{"compound": "MgNi3(0001) surface", "space_group": "P6_3/mmc", "system": "8.2 Å film", "method": "PBEsol", "specific surface energy [J/m2]": 1.8}
{"compound": "CoAgAl2(110) surface", "space_group": "Fm-3m", "system": "8.5 Å film", "method": "r2SCAN", "mean density of states in a window of roughly ±0.2 eV centred on EF [states/eV per atom]": 0.487}